Q: What does GGA-PBEsol give for rhombohedral Ag₂PtF₆ (space group R3̄) (+1.5% shear strain between [1-100] and [0001])?
A: The low-frequency dielectric constant is 7.3.

Q: What does GGA-PBEsol give for orthorhombic BeZnTe₂ (space group Pmn2₁) (+1.2% uniaxial strain along [001])?
A: The low-frequency dielectric constant is 10.1.

Q: What does r²SCAN give for monoclinic K₄SnPbSe₂Te₂ (space group Pm)?
A: The low-frequency dielectric constant is 10.1.

Task: estimate the GGA-PBEsol result for triclinic InHHfF₆ (space group P1).
Answer: low-frequency dielectric constant 10.2